First-principles data

tetragonal ordered Ba0.5Sr0.5Zn (space group #123), neutral Ba self-interstitial, vs. pure elements, 32 atoms/cell
functional: r2SCAN
defect formation energy: 1.48 eV

rhombohedral lithium iridium bismuth oxide (LiIrBi2O6) (space group #146), neutral O vacancy (next to 1 Ir), vs. pure elements, 30 atoms/cell
functional: MACE-MPA-0 (machine-learned potential)
defect formation energy: 2.64 eV

tetragonal gallium aluminum phosphide (Ga2AlP3) (space group #115), neutral Al-on-Ga antisite defect (site 2 of 3), vs. pure elements, 48 atoms/cell
functional: LDA
remark: doubtful: it includes the strain energy of another functional's geometry
defect formation energy: -0.40 eV

rhombohedral thallium gallium fluoride (TlGaF6) (space group #148), neutral F vacancy, vs. pure elements, 32 atoms/cell
functional: PBEsol
defect formation energy: 3.16 eV

cubic Mg-Sc-Rh-Pt compound MgScRhPt (space group #216), neutral Sc-on-Rh antisite defect, vs. pure elements, 32 atoms/cell
functional: HSE06
remark: doubtful: it includes the strain energy of another functional's geometry
defect formation energy: 2.00 eV

rhombohedral Ba2CdTeO6 (space group #148), neutral Cd-on-Ba antisite defect, vs. pure elements, 30 atoms/cell
functional: MACE-MPA-0+D3(BJ) (machine-learned potential)
defect formation energy: 5.08 eV

In5GaP2Sb4 (space group Pmm2), neutral In vacancy (site 5 of 5), 24-atom cell, from the pure elements
functional: rMS-RPBEl
remark: doubtful: it includes the strain energy of another functional's geometry
defect formation energy: 2.55 eV

orthorhombic Hf3VCN3 (space group #38), neutral vanadium vacancy, vs. pure elements, 32 atoms/cell
functional: PET-OMat-S (machine-learned potential)
defect formation energy: 2.21 eV

tetragonal Hf-Ni-Zn-Al compound HfNi2ZnAl4 (space group #139), neutral Ni-on-Zn antisite defect, vs. pure elements, 32 atoms/cell
functional: PBEsol
defect formation energy: 0.30 eV

tetragonal barium platinum nickel germanide (Ba2Pt4NiGe3) (space group #115), neutral Pt vacancy (site 1 of 3), vs. pure elements, 30 atoms/cell
functional: r2SCAN+rVV10
defect formation energy: 1.44 eV

rhombohedral scandium zinc aluminum oxide (ScZn3AlO6) (space group #160), neutral O vacancy (site 2 of 6), vs. pure elements, 33 atoms/cell
functional: SevenNet-0 (machine-learned potential)
defect formation energy: 4.50 eV

rhombohedral Hf-Pd compound Hf3Pd4 (space group #148), neutral Hf-on-Pd antisite defect (14-fold site), 28-atom host supercell, Hf-rich regime
functional: SevenNet-l3i5 (machine-learned potential)
defect formation energy: 0.39 eV

monoclinic Zn7S6Se (space group #8), neutral S vacancy (site 5 of 6), vs. pure elements, 28 atoms/cell
functional: PET-OMAD-S (machine-learned potential)
defect formation energy: 3.68 eV

tetragonal Mg-Hf-Pd compound Mg2HfPd9 (space group #123), neutral Pd vacancy (site 2 of 4), vs. pure elements, 48 atoms/cell
functional: BEEF-vdW
remark: doubtful: it includes the strain energy of another functional's geometry
defect formation energy: 1.07 eV

tetragonal strontium rhodium platinum silicide (Sr2RhPt3Si4) (space group #115), neutral Pt vacancy (4-fold site), vs. pure elements, 30 atoms/cell
functional: r2SCAN
defect formation energy: 2.83 eV

orthorhombic ordered In0.25Al0.75As0.5Sb0.5 (space group #35), neutral As vacancy, vs. pure elements, 32 atoms/cell
functional: LDA
remark: doubtful: it includes the strain energy of another functional's geometry
defect formation energy: 3.31 eV